Computed values

compound; space group; system; functional; remark; result; experiment
monoclinic ordered Hf0.5Zr0.5Ge2SiO8; C2/m; -; GGA-PBE; doubtful: it includes the strain energy of another functional's geometry; formation energy from the elements -2.2 eV/atom; -
brookite TiO2; Pbca; (010) face, 9.3 Å thick film; GGA-PBE; -; electron affinity χ 5.2 eV; TiO2 (phase not stated): electron affinity 3.9 eV
monoclinic SnGeSi4O12; C2; -; rSCAN; doubtful: it includes the strain energy of another functional's geometry; formation energy from the elements -2.6 eV/atom; -
hexagonal Si2CGe; P63mc; (10-10) face, 14.7 Å thick film; GGA-PBEsol; -; electron work function 4.9 eV; -